Calculated properties

When Li₂Cu₂ZrS₄ [C2/m] is calculated with HSE, the calculated smallest valence-to-conduction band separation at the same k-point is 0.96 eV. When ordered Mg₀.₇₅Zn₀.₂₅O [I4/mmm] is calculated with HSE, the calculated smallest valence-to-conduction band separation at the same k-point is 5.47 eV. When AgCd₂AlSe₄ [I4̄2m] is calculated with HSE, the calculated smallest valence-to-conduction band separation at the same k-point is 1.85 eV. We ran HSE06+D3 on CaAl₂Se₄ [R3̄m] and found that its calculated smallest valence-to-conduction band separation at the same k-point is 1.81 eV, its D_calc is 3.94 g/cc and its ΔE vs. competing phases is 112 meV atom⁻¹. When lanthanum sulfide bromide [P2₁/c] is calculated with HSE, the calculated smallest valence-to-conduction band separation at the same k-point is 3.78 eV. We ran r2SCAN+rVV10 on Ga₃Te₄Cl [Cm] and found that its calculated smallest valence-to-conduction band separation at the same k-point is 0.65 eV. When Cs₂PdSe₂ [Cmc2₁] is calculated with HSE, the calculated smallest valence-to-conduction band separation at the same k-point is 2.28 eV. When SbAsO₂F₂ [P1̄] is calculated with HSE, the calculated smallest valence-to-conduction band separation at the same k-point is 4.95 eV. We ran HSE on Sb₄O₅ [Imm2] and found that its calculated smallest valence-to-conduction band separation at the same k-point is 3.18 eV. We ran HSE on rock-salt cobalt(II) oxide [Fm3̄m] and found that its calculated smallest valence-to-conduction band separation at the same k-point is 4.24 eV and its D_calc is 6.48 g/cc. Experimentally, it has a density of 6.45 g/cm³ (fcc). We ran HSE on antifluorite potassium selenide and found that its calculated smallest valence-to-conduction band separation at the same k-point is 3.13 eV. When InIBr₂Cl₂ [C2/m] is calculated with HSE, the calculated smallest valence-to-conduction band separation at the same k-point is 2.01 eV.